[ωB97M-V//r²SCAN+rVV10] amorphous SiO2 with 4.1 OH/nm², reaction [C6H5N]H* + MoO2Cl2 → [C6H5N]MoO2Cl* + HCl at a full inhibitor layer of aniline (bound by aniline + OH* → C6H6N* + H2O; 3.4 per nm²), 1.45 nm² of surface per supercell (remark: not checked against measurements; one patch of a glass that a learned potential made; the slab has a lower form): saddle-point energy relative to the isolated reactants = 1.10 eV, activation energy from the adsorbed state = 1.72 eV, reaction energy from the separated reactants to the adsorbed products = 0.63 eV, net reaction energy with reactants and products at infinite separation = 0.51 eV
[optB88-vdW//r²SCAN+rVV10] amorphous Al2O3 with 7.2 OH/nm², reaction [C4H4N]* + MoO2Cl2 → Cl* + [C4H4N]MoO2Cl at a full inhibitor layer of pyrrole (bound by pyrrole + OH* → C4H4N* + H2O; 2.7 per nm²), less one molecule per cell,, 1.11 nm² of surface per supercell (remark: not checked against measurements; from a constrained structure, not a true saddle; one patch of a glass that a learned potential made; the slab has a lower form): saddle-point energy relative to the isolated reactants = -0.02 eV, activation energy from the adsorbed state = 1.21 eV
[r²SCAN+rVV10] pristine TiN(100), reaction [CH3O]* + Ru(dmbd)(CO)3 → [CH3O]Ru(dmbd)(CO)2* + CO (Ru(dmbd)(CO)3 = tricarbonyl(2,3-dimethylbutadiene)ruthenium) at a full inhibitor layer of trimethoxy(propyl)silane (bound by Si(nPr)(OMe)3 → SiC5H13O2* + CH3O*; 1.7 per nm²), less one molecule per cell,, 1.78 nm² of surface per supercell (remark: not checked against measurements; from a constrained structure, not a true saddle; its electronic state is in doubt; the constraint may raise the top): saddle-point energy relative to the isolated reactants = 1.00 eV, activation energy from the adsorbed state = 2.72 eV
[optB88-vdW//r²SCAN+rVV10] bare W(110), reaction [C2H5O]* + HfCp(NMe2)3 → NMe2* + [C2H5O]Hf(C5H5)(NMe2)2 (HfCp(NMe2)3 = (cyclopentadienyl)tris(dimethylamido)hafnium) at a full inhibitor layer of ethanol (bound by EtOH → C2H5O* + ½ H2; 6.7 per nm²), 1.48 nm² cell (remark: not checked against measurements; an inhibitor lifts off the surface, over an unknown barrier; from a constrained structure, not a true saddle): saddle-point energy relative to the isolated reactants = 3.88 eV, activation energy from the adsorbed state = 4.85 eV
[rev-vdW-DF2//r²SCAN+rVV10] amorphous Si3N4 surface with 4.3 NH2 nm⁻² and 4.3 NH nm⁻², reaction [C2H3O2]* + Mo(PhEt)2 → [C2H3O2]Mo(PhEt)* + PhEt (Mo(PhEt)2 = bis(ethylbenzene)molybdenum) at a full inhibitor layer of acetic acid (bound by AcOH + NH2* → C2H3O2* + NH3; 4.3 per nm²), 1.16 nm² of surface per supercell (remark: not checked against measurements; from a constrained structure, not a true saddle; its edge-sharing tetrahedra may be unusually reactive; one patch of a glass that a learned potential made; the slab has a lower form; the top may be a constrained point on the way into the layer): saddle-point energy relative to the isolated reactants = 1.52 eV
[optB88-vdW//r²SCAN+rVV10] bare Cu(111), reaction RuO4 → RuO3* + O* at a full inhibitor layer of pivalic acid (bound by tBuCOOH → C5H9O2* + ½ H2; 3.4 per nm²), less one molecule per cell,, 1.48 nm² cell (remark: not checked against measurements; the inhibitors move aside, over an unknown barrier): saddle-point energy relative to the isolated reactants = -2.30 eV, activation energy from the adsorbed state = 0.90 eV, transition-state destabilization by the inhibitor (positive if raised), inhibited minus uninhibited surface at their respective best sites = -0.40 eV, reaction energy from the separated reactants to the adsorbed products = -2.47 eV
[optB88-vdW//r²SCAN+rVV10] clean Ru(0001) surface, reaction C6H9* + H2 → hexyne + H* at a full inhibitor layer of 3-hexyne (bound by hexyne → C6H9* + ½ H2; 3.2 per nm²), 1.57 nm² of surface per supercell (remark: r2SCAN+rVV10 missed its lab check on layers' densities and losses; a barrierless path may exist; a higher saddle may lie on the way): saddle-point energy relative to the isolated reactants = -0.20 eV, max ΔE‡ from a minimum on the path = 0.44 eV
[optB88-vdW//r²SCAN+rVV10] amorphous HfO2 with 6.7 OH/nm², reaction O-H* + HfI4 → O-HfI3* + HI at a full inhibitor layer of acetylacetone (enol) (bound by Hacac + OH* → C5H7O2* + H2O; 3.3 per nm²), less one molecule per cell,, 1.19 nm² of surface per supercell (remark: not checked against measurements; an unconfirmed saddle; one patch of a glass that a learned potential made): saddle-point energy relative to the isolated reactants = -0.17 eV, activation energy from the adsorbed state = 1.14 eV, transition-state destabilization by the inhibitor (positive if raised), inhibited minus uninhibited surface at their respective best sites = 1.81 eV
[r²SCAN on r²SCAN+rVV10 geometries] glassy Si4O5N2, reaction Si-O + H2O → Si-OH + H-O of one molecule with one Si-O bond, for one 1.65 Å Si–O bond selected for low transition-state energy, attacked Si coordinated by 2 O and 2 N, leaving O by 2 Si, Si–O–Si angle 91° (remark: barely checked against measurements; a learned potential made the glass; probably about 0.2 eV too low, to judge by coupled cluster on molecules; the highest of 2 saddles): transition-state energy relative to the gas-phase molecule and pristine glass = 0.17 eV, energy barrier relative to the most stable pre-reaction complex at the bond = 0.25 eV
[optB88-vdW//r²SCAN+rVV10] clean Mo(110) surface, reaction [CH3S]* + MoO2Cl2 → Cl* + [CH3S]MoO2Cl at a full inhibitor layer of methanethiol (bound by MeSH → CH3S* + ½ H2; 7.8 per nm²), 1.54 nm² of surface per supercell (remark: not checked against measurements; an unconfirmed saddle): saddle-point energy relative to the isolated reactants = 0.71 eV